Simulation summary

Q: What does r2SCAN molecular dynamics give for one impact of a neutral 25 eV Ar atom on hydroxylated monoclinic HfO2(-111), with 2.3 terminal OH, 2.3 bridging OH and 2.3 H2O per nm² (incident along the normal, on a line that passes 1.16 Å from H 0.2 Å above the top and 1.18 Å from O 0.3 Å below the top, slab at 0 K) (remark: not checked against measurements; the total energy wasn't well conserved; one trajectory, not a mean)?
A: The outgoing kinetic energy of the scattered argon projectile is 7.17 eV and the reflected Ar energy as a percentage of its incident energy is 28.7 %.